Relaxed structures from a DFT study of a Ga vacancy near the interface of Al2O3 on Ga-terminated GaAs(001)

They can include metastable forms and reference structures, such as a clean host or a free molecule. Learned potentials proposed many of the starting structures, and made any amorphous part.

A periodic cell (Al56As48Ga55H2O95, charge -1), relaxed in r2SCAN:
256
Lattice="11.3358 0 0 0 11.3358 0 -0.0466 0.1965 31.2178" pbc="T T T"
Ga 8.666 8.697 0.16
Ga 2.578 8.818 0.234
Ga 8.165 2.742 0.265
O 1.714 4.067 0.262
Ga 5.799 5.5 0.325
Ga 0.135 11.248 0.317
Ga 5.271 0.467 0.495
Ga 2.861 2.897 0.993
As 9.821 4.288 1.38
As 1.265 7.147 1.473
As 7.07 7.259 1.487
As 4.108 10.046 1.706
As 9.897 10.051 1.741
As 1.34 1.32 1.921
As 6.969 1.454 1.879
As 4.372 4.437 1.954
Ga 8.466 5.73 2.919
Ga 11.223 2.957 2.992
Ga 2.699 5.837 3.042
Ga 5.615 8.594 3.007
Ga 11.299 8.523 3.054
Ga 8.451 0.033 3.202
Ga 5.702 2.958 3.334
Ga 2.79 11.333 3.302
As 1.335 4.336 4.449
As 9.855 7.111 4.446
As 9.852 1.551 4.506
As 4.173 7.214 4.465
As 7.004 9.943 4.535
As 4.208 1.494 4.615
As 7.141 4.422 4.569
As 1.328 9.908 4.585
Ga 11.264 0.085 5.916
Ga 2.743 2.932 5.944
Ga 11.275 5.733 5.909
Ga 5.599 5.786 5.906
Ga 8.448 8.516 5.92
Ga 5.628 0.061 5.992
Ga 8.479 2.937 5.978
Ga 2.794 8.562 5.981
As 4.202 4.34 7.327
As 1.364 7.135 7.348
As 9.856 9.985 7.315
As 1.342 1.486 7.356
As 7.052 1.504 7.363
As 9.89 4.331 7.379
As 7.012 7.153 7.37
As 4.192 9.991 7.389
Ga 2.768 0.074 8.8
Ga 8.463 0.063 8.764
Ga 5.608 2.909 8.779
Ga 11.269 2.89 8.799
Ga 2.795 5.741 8.767
Ga 8.434 5.72 8.79
Ga 5.612 8.582 8.811
Ga 11.293 8.589 8.755
As 1.376 4.312 10.146
As 9.86 7.178 10.142
As 4.203 1.475 10.199
As 9.855 1.461 10.216
As 7.028 4.297 10.222
As 4.185 7.157 10.198
As 1.349 9.999 10.226
As 7.057 10.007 10.176
Ga 11.292 5.758 11.526
Ga 2.769 2.904 11.584
Ga 5.663 5.805 11.645
Ga 8.424 8.542 11.61
Ga 5.624 11.352 11.646
Ga 8.396 2.821 11.675
Ga 2.784 8.568 11.674
Ga 11.269 11.407 11.689
As 9.895 4.323 12.905
As 4.153 4.351 12.944
As 1.386 1.524 13.048
As 1.317 7.112 13.017
As 6.927 7.33 13.055
As 4.269 9.916 13.075
As 9.833 9.964 13.058
As 6.98 1.413 13.15
Ga 8.446 5.796 14.22
Ga 5.461 2.938 14.421
Ga 2.882 11.415 14.45
Ga -0.011 3.067 14.467
Ga 2.824 5.765 14.463
Ga 11.294 8.576 14.47
Ga 8.435 11.284 14.606
As 4.241 7.472 15.399
As 6.934 4.502 15.567
As 9.882 1.614 15.752
As 9.822 7.05 15.79
As 1.543 9.942 15.779
As 4.123 1.567 15.984
As 1.424 4.371 15.968
As 7.854 10.476 16.83
Ga 8.114 2.904 16.919
Ga 5.648 6.104 16.93
Ga 0.151 0.214 16.96
Ga 5.798 0.301 17.272
Ga 0.121 6.01 17.297
Ga 2.867 8.125 17.298
Ga 8.341 8.162 17.375
Ga 2.386 2.68 17.566
O 6.785 1.916 17.92
H 4.781 5.282 17.937
O 6.699 7.352 17.897
O 1.065 7.613 17.863
O 1.253 1.261 18.166
O 11.083 10.475 18.409
O 8.591 3.727 18.473
O 4.181 8.326 18.651
O 4.629 11.109 18.666
O 9.685 7.997 18.811
Al 0.106 8.794 18.839
O 11.19 5.079 18.887
O 2.814 3.772 19.052
O 1.988 9.943 19.411
Al 7.425 2.456 19.524
Al 5.933 7.738 19.533
Al 0.996 11.391 19.57
Al 9.907 3.906 19.685
Al 3.667 9.625 19.777
Al 1.273 4.734 20.046
Al 5.169 0.554 20.095
Al 4.338 3.735 20.134
O 6.238 3.799 20.096
O 6.873 0.693 20.298
O 9.028 2.326 20.324
O 0.258 3.16 20.322
O 1.932 6.486 20.305
O 7.503 7.002 20.288
O 5.193 6.265 20.362
Al 9.061 7.712 20.49
O 6.094 9.311 20.49
O 0.026 8.569 20.636
O 4.349 2.029 20.693
Al 7.022 5.363 20.757
O 10.858 11.32 20.777
O 8.959 4.933 20.867
O 1.801 0.946 21.015
Al 3.568 6.614 21.011
O 8.795 9.374 21.084
O 3.736 8.402 21.185
Al 7.371 10.475 21.207
O 4.169 10.876 21.2
O 3.337 4.646 21.293
Al 9.695 1.16 21.352
Al 0.627 7.042 21.433
O 0.293 5.262 21.635
Al 10.445 9.811 21.583
Al 0.865 2.276 21.683
Al 3.346 1.065 21.819
O 9.927 7.138 22.057
O 8.547 0.254 22.23
Al 4.987 9.285 22.185
Al 9.942 5.275 22.369
O 6.746 5.259 22.527
O 10.735 1.878 22.62
O 2.132 2.817 22.817
O 6.457 10.34 22.842
O 3.553 6.507 22.93
Al 3.034 4.501 23.042
O 1.073 7.66 23.044
O 6.003 7.894 23.037
O 6.666 2.134 23.251
O 9.002 3.877 23.325
Al 5.397 6.205 23.338
O 10.769 9.709 23.325
O 3.976 0.852 23.461
Al 7.211 3.831 23.484
O 3.709 9.405 23.613
Al 7.638 0.363 23.749
O 4.664 4.342 23.667
Al 10.654 7.614 23.815
Al 2.68 7.893 23.773
Al 9.824 2.485 24.01
O 10.632 5.821 24.018
Al 7.103 8.895 24.065
O 1.489 0.722 24.261
Al 5.324 1.656 24.261
Al 0.375 10.704 24.473
Al 3.073 10.892 24.475
Al 1.54 2.607 24.605
O 2.052 4.468 24.571
O 8.23 10.206 24.567
O 8.774 7.822 24.678
O 8.749 1.409 24.843
O 11.157 3.099 24.965
O 5.3 6.292 25.096
O 1.745 9.743 25.062
O 6.404 0.519 25.205
O 6.833 4.224 25.158
Al 5.024 4.459 25.441
Al 10.881 4.82 25.395
O 4.695 2.649 25.55
O 2.345 7.206 25.476
Al 9.473 9.396 25.485
O 11.018 8.171 25.571
O 6.106 8.971 25.625
O 10.592 10.797 25.819
Al 2.259 5.483 26.021
O 3.975 11.398 25.955
Al 1.334 8.477 26.226
O 9.405 5.138 26.338
Al 5.863 7.349 26.347
Al 7.782 1.17 26.412
O 2.029 2.316 26.374
Al 5.641 10.539 26.367
Al 8.977 7.115 26.489
Al 3.7 1.733 26.612
Al 7.62 4.585 26.704
O 3.757 4.876 26.674
O 0.635 5.25 26.742
O 7.353 6.52 26.821
O 7.928 2.796 27.049
O 8.881 8.928 27.093
Al 10.534 11.093 27.547
O 4.622 7.241 27.598
O 6.675 11.507 27.612
O 9.072 0.692 27.808
Al 0.866 2.304 27.768
O 6.063 4.541 27.796
O 2.086 9.013 27.765
O 4.833 9.845 27.853
O 0.7 0.559 28.016
O 10.682 3.168 27.992
O 9.954 6.928 27.993
Al 10.415 5.186 28.092
O 4.35 1.687 28.23
Al 4.521 5.546 28.275
Al 9.023 2.662 28.433
Al 3.748 8.546 28.393
O 11.007 9.709 28.512
O 8.647 4.523 28.762
Al 9.657 8.555 28.757
Al 4.837 11.323 28.772
Al 1.422 10.356 28.913
O 1.86 2.838 29.124
O 3.074 5.363 29.174
Al 7.699 11.462 29.211
Al 6.969 4.868 29.288
O 3.022 11.293 29.294
Al 3.135 1.719 29.542
O 0.118 5.356 29.578
O 5.713 6.053 29.734
O 8.424 9.844 29.712
Al 1.723 4.571 29.806
O 8.293 1.852 29.882
O 3.526 8.476 30.075
O 6.015 11.455 30.087
H 10.78 0.956 30.403
O 9.787 7.727 30.467
O 1.176 10.137 30.702
O 6.9 4.215 30.919
O 3.94 1.966 31.066
Ga 10.862 6.262 31.134

A periodic cell (Al56As48Ga55H2O95, charge -1), relaxed in r2SCAN:
256
Lattice="11.3358 0 0 0 11.3358 0 -0.0466 0.1965 31.2178" pbc="T T T"
Ga 8.664 8.692 0.164
Ga 2.577 8.815 0.238
Ga 8.163 2.74 0.27
O 1.713 4.063 0.264
Ga 5.797 5.497 0.328
Ga 0.133 11.245 0.319
Ga 5.269 0.465 0.5
Ga 2.859 2.894 0.996
As 9.818 4.285 1.384
As 1.263 7.144 1.476
As 7.067 7.257 1.49
As 4.105 10.045 1.711
As 9.895 10.049 1.742
As 1.338 1.318 1.923
As 6.966 1.453 1.883
As 4.369 4.435 1.956
Ga 8.463 5.73 2.923
Ga 11.221 2.955 2.994
Ga 2.696 5.836 3.045
Ga 5.613 8.593 3.009
Ga 11.297 8.523 3.057
Ga 8.45 0.032 3.204
Ga 5.699 2.959 3.338
Ga 2.787 11.333 3.306
As 1.331 4.336 4.45
As 9.853 7.112 4.449
As 9.849 1.55 4.509
As 4.17 7.214 4.467
As 7.001 9.943 4.535
As 4.205 1.495 4.617
As 7.138 4.422 4.572
As 1.325 9.908 4.588
Ga 11.261 0.085 5.919
Ga 2.74 2.934 5.946
Ga 11.273 5.734 5.91
Ga 5.596 5.789 5.909
Ga 8.446 8.521 5.921
Ga 5.625 0.061 5.993
Ga 8.477 2.937 5.981
Ga 2.791 8.562 5.985
As 4.195 4.345 7.328
As 9.854 9.986 7.32
As 1.338 1.489 7.356
As 7.049 1.504 7.364
As 9.887 4.335 7.38
As 1.36 7.135 7.351
As 7.01 7.16 7.369
As 4.19 9.992 7.389
Ga 2.763 0.075 8.799
Ga 8.462 0.068 8.768
Ga 5.602 2.911 8.774
Ga 11.267 2.896 8.8
Ga 2.791 5.745 8.774
Ga 8.433 5.729 8.788
Ga 5.611 8.588 8.813
Ga 11.288 8.586 8.761
As 4.194 1.481 10.194
As 9.854 1.472 10.217
As 1.371 4.314 10.155
As 7.021 4.306 10.207
As 4.181 7.166 10.2
As 9.858 7.173 10.154
As 1.348 9.998 10.224
As 7.056 10.012 10.179
Ga 11.292 5.757 11.548
Ga 2.763 2.903 11.59
Ga 5.653 5.802 11.636
Ga 8.425 8.551 11.618
Ga 5.623 11.37 11.641
Ga 8.392 2.848 11.662
Ga 2.79 8.583 11.682
Ga 11.267 11.405 11.682
As 9.887 4.322 12.929
As 4.141 4.359 12.943
As 1.325 7.119 13.025
As 6.927 7.315 13.045
As 1.383 1.513 13.052
As 6.978 1.451 13.123
As 4.29 9.928 13.076
As 9.827 9.983 13.056
Ga 8.445 5.812 14.25
Ga 5.463 2.962 14.413
Ga 2.91 0.093 14.461
Ga 11.287 3.008 14.478
Ga 2.808 5.747 14.485
Ga 11.297 8.592 14.458
Ga 8.377 11.29 14.587
As 4.256 7.445 15.398
As 6.943 4.498 15.591
As 9.85 1.533 15.784
As 9.819 7.098 15.799
As 1.569 9.934 15.772
As 4.124 1.611 15.99
As 1.37 4.353 15.969
As 7.005 9.9 16.034
Ga 8.133 2.885 16.91
Ga 0.191 0.194 16.952
Ga 5.663 6.12 16.95
Ga 5.809 0.293 17.238
Ga 0.1 6.027 17.301
Ga 2.878 8.106 17.281
Ga 8.346 8.272 17.382
Ga 2.377 2.693 17.561
O 6.893 1.79 17.91
O 6.724 7.372 17.918
O 1.068 7.614 17.869
H 4.823 5.287 17.976
O 1.263 1.257 18.165
O 11.064 10.492 18.41
O 8.587 3.704 18.473
O 4.644 11.1 18.642
O 4.166 8.319 18.653
O 9.673 8.066 18.807
O 11.17 5.088 18.893
Al 0.152 8.823 18.852
O 2.803 3.773 19.06
O 1.947 9.926 19.417
Al 7.438 2.421 19.521
Al 5.957 7.729 19.55
Al 0.981 11.404 19.573
Al 9.902 3.889 19.684
Al 3.635 9.598 19.782
Al 1.259 4.728 20.033
Al 5.168 0.526 20.082
Al 4.341 3.716 20.13
O 6.242 3.772 20.075
O 6.869 0.673 20.31
O 9.038 2.296 20.317
O 0.256 3.149 20.307
O 1.933 6.466 20.315
O 7.524 6.985 20.3
O 5.209 6.263 20.372
Al 9.073 7.721 20.487
O 6.101 9.298 20.507
O 0.016 8.549 20.642
O 4.349 2.008 20.678
Al 7.031 5.343 20.755
O 10.858 11.305 20.791
O 8.954 4.9 20.874
O 1.796 0.947 21.011
Al 3.575 6.591 21.013
O 8.795 9.37 21.11
O 3.728 8.384 21.187
Al 7.37 10.467 21.229
O 4.152 10.856 21.181
O 3.373 4.636 21.301
Al 9.698 1.147 21.365
Al 0.623 7.021 21.441
O 0.291 5.238 21.639
Al 10.45 9.797 21.597
Al 0.866 2.283 21.682
Al 3.347 1.052 21.809
O 9.93 7.12 22.057
O 8.544 0.252 22.244
Al 4.986 9.267 22.185
Al 9.937 5.259 22.372
O 6.745 5.241 22.526
O 10.738 1.879 22.621
O 2.135 2.813 22.815
O 3.556 6.494 22.936
O 6.449 10.332 22.853
Al 3.044 4.491 23.045
O 1.071 7.646 23.048
O 6.003 7.882 23.042
O 6.665 2.122 23.259
O 9 3.865 23.334
Al 5.401 6.19 23.342
O 10.773 9.7 23.335
O 3.978 0.838 23.451
Al 7.208 3.819 23.491
O 3.706 9.392 23.61
O 4.671 4.33 23.678
Al 7.637 0.358 23.762
Al 10.653 7.599 23.822
Al 2.68 7.879 23.774
Al 9.825 2.476 24.018
O 10.632 5.807 24.021
Al 7.1 8.887 24.069
O 1.491 0.714 24.261
Al 5.32 1.644 24.264
Al 0.379 10.697 24.481
Al 3.075 10.881 24.473
Al 1.542 2.6 24.606
O 2.057 4.458 24.574
O 8.229 10.196 24.57
O 8.778 7.812 24.681
O 8.751 1.401 24.852
O 11.159 3.09 24.97
O 5.304 6.283 25.101
O 1.748 9.736 25.068
O 6.404 0.512 25.213
O 6.835 4.215 25.165
Al 10.881 4.81 25.4
Al 5.028 4.449 25.451
O 2.346 7.197 25.479
Al 9.475 9.387 25.487
O 4.693 2.638 25.553
O 11.02 8.16 25.576
O 6.105 8.963 25.63
O 10.592 10.789 25.824
Al 2.26 5.474 26.024
O 3.977 11.39 25.951
Al 1.336 8.467 26.23
O 9.406 5.131 26.343
Al 7.782 1.163 26.421
O 2.028 2.307 26.376
Al 5.863 7.34 26.352
Al 5.641 10.531 26.372
Al 8.978 7.108 26.493
Al 3.698 1.722 26.615
Al 7.622 4.578 26.711
O 3.757 4.868 26.679
O 0.637 5.241 26.745
O 7.355 6.513 26.826
O 7.927 2.788 27.056
O 8.882 8.921 27.095
O 4.621 7.235 27.601
Al 10.533 11.086 27.552
O 6.676 11.499 27.618
O 9.072 0.686 27.814
Al 0.865 2.298 27.771
O 6.061 4.534 27.798
O 2.085 9.005 27.77
O 4.83 9.84 27.857
O 0.699 0.553 28.019
O 10.681 3.162 27.997
O 9.954 6.922 27.997
Al 10.415 5.18 28.096
O 4.349 1.678 28.232
Al 4.519 5.541 28.279
Al 9.023 2.655 28.439
Al 3.747 8.538 28.398
O 11.007 9.703 28.517
O 8.644 4.517 28.764
Al 9.657 8.549 28.762
Al 4.835 11.315 28.779
Al 1.42 10.349 28.918
O 1.86 2.833 29.125
O 3.069 5.361 29.175
Al 7.698 11.456 29.218
Al 6.966 4.863 29.291
O 3.021 11.287 29.299
Al 3.134 1.713 29.545
O 0.115 5.35 29.582
O 5.71 6.047 29.736
O 8.422 9.838 29.715
Al 1.721 4.566 29.808
O 8.291 1.846 29.888
O 3.527 8.472 30.08
O 6.014 11.449 30.093
H 10.78 0.952 30.402
O 9.785 7.722 30.47
O 1.174 10.132 30.706
O 6.899 4.212 30.922
O 3.939 1.963 31.068
Ga 10.861 6.257 31.138

A periodic cell (Al56As48Ga55H2O95, charge -1), relaxed in r2SCAN:
256
Lattice="11.3358 0 0 0 11.3358 0 -0.0466 0.1965 31.2178" pbc="T T T"
O 1.76 4.073 0.249
Ga 8.68 8.686 0.174
Ga 2.583 8.803 0.239
Ga 8.179 2.729 0.268
Ga 5.811 5.479 0.337
Ga 0.145 11.237 0.326
Ga 5.282 0.451 0.5
Ga 2.882 2.889 0.996
As 9.842 4.264 1.384
As 1.289 7.122 1.474
As 7.093 7.234 1.486
As 4.129 10.022 1.704
As 9.924 10.029 1.746
As 1.367 1.304 1.917
As 6.995 1.425 1.872
As 4.4 4.409 1.967
Ga 8.494 5.706 2.932
Ga 11.251 2.931 3.005
Ga 5.643 8.569 3.012
Ga 2.731 5.814 3.053
Ga -0.004 8.501 3.062
Ga 8.481 11.346 3.208
Ga 5.736 2.927 3.342
Ga 2.817 11.314 3.305
As 1.374 4.307 4.45
As 9.896 7.082 4.448
As 9.888 1.518 4.511
As 4.216 7.18 4.469
As 7.045 9.909 4.531
As 4.247 1.463 4.617
As 7.178 4.387 4.572
As 1.366 9.881 4.588
Ga 11.304 0.052 5.929
Ga 11.325 5.707 5.914
Ga 5.649 5.753 5.922
Ga 8.495 8.49 5.927
Ga 2.789 2.906 5.953
Ga 8.52 2.904 5.986
Ga 2.838 8.529 5.981
Ga 5.672 11.358 5.99
As 4.248 4.312 7.338
As 9.91 9.941 7.331
As 1.397 1.447 7.353
As 7.098 1.458 7.359
As 9.946 4.296 7.368
As 1.42 7.102 7.354
As 7.079 7.116 7.374
As 4.252 9.94 7.379
Ga -0.008 2.863 8.788
Ga 5.654 2.86 8.771
Ga 2.858 5.724 8.795
Ga 8.525 5.693 8.794
Ga 5.669 8.532 8.813
Ga 0.027 8.55 8.778
Ga 2.828 11.356 8.782
Ga 8.503 11.351 8.772
As 4.263 1.403 10.175
As 9.928 1.415 10.194
As 1.432 4.275 10.152
As 7.086 4.271 10.171
As 4.25 7.138 10.234
As 9.971 7.118 10.182
As 1.454 9.933 10.234
As 7.111 9.943 10.184
Ga 2.809 2.82 11.539
Ga 8.486 2.83 11.586
Ga 0.099 5.727 11.609
Ga 5.757 5.756 11.623
Ga 8.467 8.441 11.599
Ga 5.62 11.254 11.634
Ga 0.034 11.363 11.637
Ga 2.929 8.607 11.758
As 4.209 4.258 12.854
As 9.961 4.278 12.918
As 7.043 1.4 12.993
As 9.963 9.874 12.996
As 1.429 1.474 13.064
As 1.522 7.065 13.134
As 6.965 7.288 13.075
As 4.457 9.841 13.23
Ga 8.435 5.723 14.124
Ga 5.551 2.869 14.304
Ga 8.558 11.35 14.321
Ga 0.01 2.977 14.432
Ga 3.01 11.405 14.353
Ga 3.094 5.666 14.537
Ga 0.013 8.473 14.492
As 6.867 4.496 15.505
As 1.606 9.937 15.745
As 9.851 1.54 15.788
As 9.807 6.982 15.801
As 4.147 1.603 15.941
As 1.431 4.339 15.933
Ga 5.015 6.122 16.048
As 7.406 10.174 16.158
As 5.516 8.552 16.317
Ga 0.216 0.197 16.942
Ga 8.122 2.986 16.857
Ga 5.836 0.42 17.224
Ga 0.171 5.988 17.286
Ga 8.362 8.216 17.32
Ga 2.397 2.731 17.552
H 4.714 5.855 17.572
Ga 2.487 8.827 17.804
O 6.935 1.857 17.902
O 0.901 7.715 17.94
O 6.584 7.953 17.903
O 1.266 1.261 18.176
O 8.669 3.724 18.448
O 11.161 10.421 18.422
O 4.105 8.361 18.686
O 4.788 11.213 18.7
Al 11.096 8.721 18.844
O 11.239 5.109 18.908
O 9.463 7.995 18.884
O 2.862 3.89 18.978
O 2.275 10.076 19.291
Al 7.509 2.484 19.479
Al 5.74 7.667 19.475
Al 1.047 11.369 19.561
Al 9.989 3.928 19.659
Al 3.987 9.778 19.834
O 6.301 3.814 20.027
Al 5.173 0.809 20.106
Al 4.327 4.027 20.114
Al 1.347 4.78 20.104
O 4.889 6.092 20.209
O 7.29 6.915 20.223
O 6.885 0.771 20.326
O 9.07 2.376 20.345
O 0.304 3.198 20.34
O 1.842 6.615 20.288
Al 8.827 7.679 20.549
O 5.956 9.313 20.479
O -0.028 8.647 20.622
O 4.318 2.243 20.724
Al 7.15 5.237 20.744
O 8.983 4.978 20.831
O 10.829 11.318 20.753
O 1.801 0.924 21.022
Al 3.431 6.728 21.021
O 8.67 9.365 21.085
O 3.741 8.48 21.21
Al 7.279 10.515 21.194
O 4.236 11.051 21.201
O 3.035 4.666 21.275
Al 9.687 1.167 21.351
Al 0.542 7.102 21.412
O 0.253 5.32 21.64
Al 10.335 9.835 21.583
Al 0.858 2.26 21.677
Al 3.341 1.2 21.837
O 9.827 7.165 22.043
O 8.546 0.237 22.221
Al 4.986 9.284 22.256
Al 9.937 5.294 22.375
O 6.717 5.233 22.48
O 10.73 1.87 22.618
O 2.129 2.772 22.831
O 6.442 10.342 22.846
O 3.513 6.557 22.91
Al 2.948 4.515 23.037
O 1.017 7.693 23.028
O 6.017 7.882 23.022
O 6.646 2.129 23.243
O 8.985 3.877 23.287
Al 5.358 6.201 23.31
O 10.709 9.71 23.317
O 3.947 0.873 23.476
Al 7.195 3.82 23.474
O 4.605 4.38 23.61
O 3.709 9.418 23.634
Al 7.634 0.357 23.748
Al 10.608 7.641 23.821
Al 2.62 7.933 23.789
Al 9.809 2.49 23.998
O 10.594 5.844 24.015
Al 7.116 8.873 24.081
O 1.456 0.708 24.284
Al 5.313 1.639 24.267
Al 0.343 10.688 24.462
Al 3.049 10.909 24.474
Al 1.513 2.591 24.618
O 1.999 4.471 24.567
O 8.217 10.207 24.576
O 8.744 7.827 24.673
O 8.738 1.41 24.824
O 11.132 3.11 24.953
O 1.721 9.706 25.013
O 6.803 4.23 25.133
O 5.28 6.297 25.066
O 6.394 0.515 25.199
Al 4.992 4.467 25.401
Al 10.861 4.833 25.389
O 4.67 2.662 25.522
O 2.306 7.201 25.471
Al 9.45 9.397 25.511
O 10.986 8.177 25.571
O 6.091 8.965 25.613
O 10.581 10.788 25.823
Al 2.231 5.482 26.029
O 3.961 11.405 25.95
Al 1.304 8.476 26.23
O 9.377 5.14 26.32
Al 5.84 7.342 26.331
Al 7.78 1.155 26.41
O 2.016 2.322 26.374
Al 5.63 10.535 26.367
Al 8.951 7.103 26.501
Al 3.692 1.744 26.61
O 3.744 4.876 26.64
Al 7.594 4.576 26.696
O 0.607 5.255 26.738
O 7.325 6.51 26.802
O 7.915 2.788 27.025
O 8.852 8.911 27.1
O 4.609 7.235 27.582
Al 10.533 11.094 27.553
O 6.681 11.49 27.598
O 2.078 9.019 27.746
O 9.071 0.692 27.789
Al 0.857 2.3 27.779
O 6.042 4.528 27.781
O 4.819 9.842 27.842
O 0.698 0.555 28.014
O 10.669 3.163 27.983
O 9.934 6.918 27.993
Al 10.396 5.178 28.1
O 4.346 1.681 28.222
Al 4.503 5.542 28.263
Al 9.007 2.653 28.419
Al 3.736 8.538 28.381
O 11.002 9.697 28.496
O 8.621 4.513 28.734
Al 9.648 8.548 28.771
Al 4.817 11.311 28.777
Al 1.418 10.347 28.92
O 1.86 2.836 29.12
O 3.011 5.395 29.093
Al 7.689 11.449 29.215
Al 6.943 4.84 29.283
O 3.013 11.292 29.289
Al 3.134 1.718 29.546
O 0.097 5.336 29.582
O 5.672 6.008 29.734
O 8.429 9.837 29.712
Al 1.713 4.575 29.797
O 8.283 1.841 29.865
O 3.515 8.48 30.057
O 6.01 11.439 30.075
H 10.79 0.939 30.402
O 9.796 7.72 30.466
O 1.176 10.118 30.698
O 6.912 4.2 30.914
O 3.959 1.957 31.056
Ga 10.866 6.252 31.151
